## CaCu2SiS4 (space group I-42m, tetragonal), +1.6% uniaxial strain along [100]
HSE06 results
computed band gap: 3.09 eV

## ScInAl2N4 (space group P-4m2), +2.4% biaxial strain in the (100) plane, other dimensions held
HSE06 results
computed band gap: 2.72 eV

## AuRhSe2 (space group R-3m, rhombohedral)
HSE06 results
computed band gap: 0.91 eV

## Ta2CoRu5 (space group I4/mmm), at 3 GPa
OFR2 results
computed band gap: 0.00 eV

## WPtMo2S8 (space group P-6m2, hexagonal)
HSE06+D3(BJ) results
computed band gap: 0.00 eV

## In2Al3As3P2 (space group Imm2), at 2 GPa
HSE06 results
computed band gap: 1.90 eV

## BSe (space group P-3m1)
HSE06+D3 results
computed band gap: 2.91 eV

## CsNa2P (space group Pmmn, orthorhombic)
AM05 results
computed band gap: 0.36 eV

## LiTlS2 (space group P-4m2, tetragonal)
PBEsol+D3(BJ) results
computed band gap: 0.93 eV

## Ga2BAlN3P (space group Pm, monoclinic)
DD-r2SCANH+SOC results
computed band gap: 2.24 eV

## ZnHg5S2Te4 (space group P3m1, trigonal)
Hartree-Fock results
computed band gap: 5.05 eV

## silicon(IV) selenide (space group I-42d, tetragonal), +3.6% biaxial strain in the (001) plane, other dimensions held
HSE03 results
computed band gap: 3.31 eV
experiment: unstrained SiSe2 (phase not stated): band gap = 2.4 eV

## Zn3SiGe2P6 (space group C2)
PBEsol results
computed band gap: 0.32 eV

## SnPtS2Se2 (space group Imm2, orthorhombic)
evGW@r2SCAN results
computed band gap: 1.41 eV

## SiSO (space group I212121)
PBEsol0 results
computed band gap: 5.40 eV

## YAl3O6 (space group R3, rhombohedral), +1.5% uniaxial strain along [0001]
PBEsol results
computed band gap: 5.04 eV